Calculated properties

1. SnSi5C6 (Cm): DFT-PBEsol calculated smallest direct gap 2.220 eV
2. InSe, two-dimensional (2D) nanosheet: HSE06@PBE calculated smallest direct gap 2.471 eV
3. ordered In0.25Ga0.25Al0.5N (I-4), under uniaxial strain of +2.4% in the [100] direction: r2SCAN+D3(BJ)-ATM calculated smallest direct gap 2.503 eV
4. PbCdSeTe (R3m), under 8 GPa pressure: RPBE (remark: doubtful: the gap is so narrow that the bands may be crossed or inverted) calculated smallest direct gap 1.012 eV
5. Sn2CO2 (I-4m2), at 6 GPa: HSE06@PBE calculated smallest direct gap 1.602 eV
6. ordered Mg0.5Cd0.5S (P3m1), under uniaxial strain of +1.5% in the [11-20] direction: DFT-r2SCAN calculated smallest direct gap 2.388 eV
7. LiMg5O3F5 (R3m): vdW-DF2 calculated smallest direct gap 3.641 eV
8. TiO2(B): PBEsol0 calculated smallest direct gap 5.312 eV [measured: TiO2 (anatase, I41/amd): smallest direct gap = 3.5 eV]
9. ordered Ga0.5Al0.5As (P3m1): GW (G0W0@PBEsol) calculated smallest direct gap 1.263 eV
10. Mg2ZnO3 (P-3m1), (0001) in-plane biaxial strain of +1.5%: DFT (LDA) calculated smallest direct gap 3.113 eV
11. defect chalcopyrite CdGa2Te4: RPBE calculated smallest direct gap 1.350 eV
12. LuAlN2 (P4/mmm): PW91 calculated smallest direct gap 0.502 eV
13. GeSi11 (P3m1): DFT-HSE06 calculated smallest direct gap 2.105 eV
14. Na8Ti3SnO12 (C2), at 8 GPa: PBE+U calculated smallest direct gap 3.551 eV
15. KBiHf2O6 (Pmm2): HSE06@PBE calculated smallest direct gap 4.959 eV
16. ordered Mg0.4Zn0.6O (Imm2), (010) in-plane biaxial strain of +1.5%: HSE06@PBE calculated smallest direct gap 3.197 eV [measured: Mg0.4Zn0.6O (alloy, wurtzite, P63mc): optical gap = 4.35 eV (film, 298 K, direct-gap plot, excitonic edge, barrier layer, optical transmittance)]